Crystal; Symmetry; System; Theory; Remark; Result; experiment
Co2HfSi2; I4/mmm; +1.6% biaxial strain in the (001) plane; r2SCAN; -; density of states within about 0.2 eV of the Fermi level 0.512 states/eV per atom; -
antiperovskite ZnCNi3; -; -; LDA; -; density of states within about 0.2 eV of the Fermi level 0.807 states/eV per atom; -
cubic RuMoSi; F-43m; -; PBE; doubtful; density of states within about 0.2 eV of the Fermi level 0.128 states/eV per atom; -
trigonal PtWS3Te; P3m1; -; LDA; -; density of states within about 0.2 eV of the Fermi level 0.535 states/eV per atom; -
Au5Sn; R32; -4.5% uniaxial strain along [1-100]; WC; -; density of states within about 0.2 eV of the Fermi level 0.267 states/eV per atom; -
Ba2Hf2P3Cl3; P-6m2; -; PBE; -; density of states within about 0.2 eV of the Fermi level 0.226 states/eV per atom; -
B2 RuTi; Pm-3m; -; PBEsol; -; "density of states within about 0.2 eV of the Fermi level 0.251 states/eV per atom; mean Fermi velocity 7.346 10⁵ m/s; shear modulus (Hill average) 116.5 GPa; Young's modulus (Hill average) 299.7 GPa; elastic constant C11 450.7 GPa; elastic constant C12 126.3 GPa"; -
Ta3NbC4; Cmmm; -; PBEsol; -; density of states within about 0.2 eV of the Fermi level 0.326 states/eV per atom; -
orthorhombic GeSi3C3Sn; Pmm2; -; GFN1-xTB (tight binding); -; "density of states within about 0.2 eV of the Fermi level 0.184 states/eV per atom; shear modulus (Hill average) 84.84 GPa; Young's modulus (Hill average) 215.8 GPa"; -
hexagonal AlLiZr4C2; P-6m2; -; PBEsol; -; density of states within about 0.2 eV of the Fermi level 0.620 states/eV per atom; -
trigonal Ti2HfN3; P-3m1; -; PBE; -; density of states within about 0.2 eV of the Fermi level 0.344 states/eV per atom; -
W2Rh2C; R-3m; -0.75% biaxial strain in the (0001) plane; PBEsol; -; "density of states within about 0.2 eV of the Fermi level 0.752 states/eV per atom; energy relative to the unstrained cell 2.309 meV/atom; mean in-plane stress, positive in tension -3.846 GPa"; -
HfZrTi2N4; Pmmm; -; PBEsol; -; density of states within about 0.2 eV of the Fermi level 0.398 states/eV per atom; -
rhombohedral TaSiC2; R3m; -; PBE; -; "density of states within about 0.2 eV of the Fermi level 0.387 states/eV per atom; mean Fermi velocity 3.688 10⁵ m/s"; -
TiNbCo4; F-43m; -; rSCAN; -; density of states within about 0.2 eV of the Fermi level 1.395 states/eV per atom; -
orthorhombic AlCo; Pmm2; -; PBEsol; -; "density of states within about 0.2 eV of the Fermi level 0.809 states/eV per atom; spin polarisation near the Fermi level -44.42 %; largest spin moment on one atom 1.234 μB"; -
monoclinic NiCoGeSi; P21; uniaxial strain ∥ [010]: +3%; PBEsol; -; "density of states within about 0.2 eV of the Fermi level 0.467 states/eV per atom; energy relative to the unstrained cell 5.702 meV/atom; uniaxial stress, positive in tension 4.919 GPa"; -
tetragonal IrLaKO4; I4mm; (110) biaxial strain, ε = +0.75%; PBEsol; -; "density of states within about 0.2 eV of the Fermi level 0.526 states/eV per atom; energy relative to the unstrained cell 1.075 meV/atom; mean in-plane stress, positive in tension 1.796 GPa"; -
L10 IrV; -; (001) biaxial strain, ε = +1.5%; r2SCAN; -; "density of states within about 0.2 eV of the Fermi level 1.075 states/eV per atom; mean Fermi velocity 4.196 10⁵ m/s; mean in-plane stress, positive in tension 6.581 GPa"; -
cubic NiO; -; (110) biaxial strain, ε = -3%; PBE; -; "density of states within about 0.2 eV of the Fermi level 0.599 states/eV per atom; mean Fermi velocity 3.126 10⁵ m/s; spin polarisation near the Fermi level 0.83 %; largest spin moment on one atom 1.391 μB; energy relative to the unstrained cell 12.14 meV/atom; mean in-plane stress, positive in tension -7.019 GPa"; unstrained NiO (Fm-3m): ordered moment 2 μB (for Ni, bulk)
tetragonal In4Ag3; I4/mmm; -; PBE+D3(BJ); -; density of states within about 0.2 eV of the Fermi level 0.319 states/eV per atom; -
Ti2CS MAX phase; -; -; LDA; -; density of states within about 0.2 eV of the Fermi level 0.244 states/eV per atom; -
orthorhombic PtCoRuSi6; Imm2; -; LDA; -; density of states within about 0.2 eV of the Fermi level 0.244 states/eV per atom; -
tetragonal AuNiSi4; P4/mmm; P = 6 GPa; PBE+SOC; doubtful; density of states within about 0.2 eV of the Fermi level 0.367 states/eV per atom; -
monoclinic Pd4ZrCaP4; C2/m; (100) biaxial strain, ε = +0.5%; LAK; -; density of states within about 0.2 eV of the Fermi level 0.301 states/eV per atom; -
cubic Ge7C; P-43m; +3% equibiaxial strain in (001), other strain components zero; PBEsol; -; "density of states within about 0.2 eV of the Fermi level 0.121 states/eV per atom; mean in-plane stress, positive in tension 4.913 GPa"; -
rhombohedral FeNi3; R-3m; -; PBEsol; -; "density of states within about 0.2 eV of the Fermi level 1.202 states/eV per atom; mean Fermi velocity 2.692 10⁵ m/s; spin polarisation near the Fermi level -65.83 %; largest spin moment on one atom 2.444 μB"; FeNi3 (Pm-3m): ordered moment 3 μB (for Fe, ordered alloy, approximate value, neutron scattering)
hexagonal ReSeTe; P-6m2; -; LDA; -; "density of states within about 0.2 eV of the Fermi level 0.907 states/eV per atom; spin polarisation near the Fermi level 9.31 %; largest spin moment on one atom 0.365 μB"; -
trigonal ordered InP0.5Sb0.5; P3m1; -; PBEsol; -; density of states within about 0.2 eV of the Fermi level 0.058 states/eV per atom; -
orthorhombic ordered Cu3Sn0.5Ge0.5; Pmm2; uniaxial strain ∥ [001]: +2%; PBE; -; "density of states within about 0.2 eV of the Fermi level 0.288 states/eV per atom; uniaxial stress, positive in tension 1.296 GPa"; -
tetragonal PbAgAs; P42/mmc; P = 3 GPa; r2SCAN+SOC; doubtful; density of states within about 0.2 eV of the Fermi level 0.254 states/eV per atom; -
monoclinic Ni4Co2FeMn; C2/m; uniaxial strain ∥ [001]: -3.6%; PBE; -; "density of states within about 0.2 eV of the Fermi level 1.007 states/eV per atom; spin polarisation near the Fermi level -9.71 %; largest spin moment on one atom 2.782 μB"; -